First-principles data

Crystal	Space group	System	Functional	Result
Mg2ZnO3	Immm	-	HSEsol	magnetic moment 0.00 μB per atom
KAlTeSe	C2/c	(0 0 1) surface plane, against: water	band alignment in G0W0 (on r²SCAN's bands)	ionisation energy by G0W0 6.38 eV; electron affinity by G0W0 2.16 eV; margin for making hydrogen at pH 7 by G0W0 1.86 eV; margin for making oxygen at pH 7 by G0W0 1.12 eV; limiting margin for splitting neutral water by G0W0 at the most stable face 1.12 eV
TeSe4	Cc	-	r²SCAN+rVV10	magnetic moment 0.00 μB per atom
Ag4TeSe5	I4/m	(001) surface	DFT (r2SCAN)	adsorption energy of H by r2SCAN -0.16 eV; adsorption energy of OOH by r2SCAN 4.16 eV; adsorption energy of H less that of OOH by r2SCAN -4.32 eV
orthorhombic molybdenum monoboride	-	(1 1 1) surface plane	DFT (r2SCAN)	work function 4.74 eV
trigonal GST124	-	-	r²SCAN+D4	calculated band gap 0.38 eV
Dy12Ti2Si10O41	C2/m	-	DFT (r2SCAN)	density 5.69 g/cm³; energy above competing phases 41 meV/atom
MgAl2SiN4	I-42m	-	DFT (r2SCAN)	magnetic moment 0.00 μB per atom